Within DFT (PBEsol), C₂Ge₆Si₅Sn₃ in P1, triclinic is found to have a calculated E_LUMO − E_HOMO of 0.000 eV.
Within hybrid DFT (HSE06), the (100) B₂CS₃Zr₆ surface in C2/m, monoclinic (15.0 Å thin film) (remark: doubtful: it includes the strain energy of another functional's geometry) is found to have a surface energy of 1.28 J/m².